Within PBEsol, tetragonal Cs2NiPdC4N4Br2 [I4/mmm] is found to have a volume per atom of 21.7 Å3/atom.
tetragonal SrNi2Ge2(101) surface [I4/mmm] (7.6 Å film) was studied in vdW-DF2, where its electron work function equals 4.41 eV.
Cl_O in cubic BaFeO3 [Pm-3m] (1 in 24) was studied in HSE06, where its net μ_spin per cell equals 33 Bohr magnetons and its maximum spin magnetic moment on a single atom equals 3.809 Bohr magnetons.
Within r²SCAN+rVV10, Ni_Pt (site 3 of 4) in tetragonal Pt9Pd2Au [P4/mmm] (1 in 36) is found to have a density of electronic states g(E) within roughly 0.4 eV on either side of the Fermi level of 1.307 states/eV per atom, an electron spin polarization in an energy window around E_F of -10.40 % and a maximum spin magnetic moment on a single atom of 1.141 Bohr magnetons.
Within HSE06, trigonal In2PSb [P3m1] is found to have a density of electronic states g(E) within roughly 0.4 eV on either side of the Fermi level of 0.037 states/eV per atom.
tetragonal In5As4Sb [I-4] was studied in MACE-MPA-0 (machine-learned potential), where its second-order elastic constant C44 equals 27.56 GPa, its VRH Poisson's ratio equals 0.327, its hardness (Vickers, empirical estimate) equals 2.809 GPa, its polycrystalline longitudinal elastic wave velocity v_l equals 3.682 km s⁻¹, its transverse wave speed c_T in a polycrystalline solid equals 1.865 km s⁻¹ and its θ_D from elastic constants equals 198.3 K.
rhombohedral NaRhSe2(11-20) surface [R-3m] (7.6 Å film) was studied in HSE06, where its conduction band minimum below the vacuum level equals 3.92 eV.
Within r2SCAN, tetragonal SrCoRuGe2(100) surface [I-4m2] (8.2 Å film) is found to have an E_vac − E_VBM of 4.12 eV.
trigonal GeC [P3m1] was studied in LDA, where its calculated largest energy gap near the Fermi level equals 1.825 eV and its calculated energy gap between occupied and unoccupied states equals 1.825 eV.
Within LDA, a film with its surfaces parallel to the (110) planes of BaPdTe (about 11 Å thick (on the ordered crystal's own axes), with Sr for the outermost Ba) is found to have a conduction band minimum below the vacuum level of 3.10 eV.
The (110) surface of Nb3Au2 [I4/mmm] (7.2 Å film) was studied in HISS (remark: doubtful: it includes the strain energy of another functional's geometry), where its specific surface energy equals 2.02 J/m².
Within HSE06, monoclinic Mg2AgInS4(010) surface [Cm] (10.1 Å film) is found to have a mean nearest-neighbour distance of 2.413 angstrom, a slab thickness between the outermost nuclei of 8.812 angstrom and a smallest interatomic separation of 2.322 angstrom.
Within HSEsol, Y2MnGa3 [P63/mmc] is found to have a net magnetic moment μ of 0.64 μ_B/atom.
Y_Ti in B11 TiAg [P4/nmm] (1 in 16) was studied in LDA (remark: doubtful: it includes the strain energy of another functional's geometry), where its energy of substitution equals 0.89 eV.
Within r2SCAN, triclinic La6AsP2Te3 [P-1] is found to have a lattice constant a of 4.398 angstrom, a cell length b of 9.021 angstrom and a unit-cell edge length c of 10.04 angstrom.
Within PET-OMat-S+D3(BJ) (machine-learned potential), monoclinic YSc2InN4 [P2/m] is found to have a volume per atom of 12.4 Å3/atom.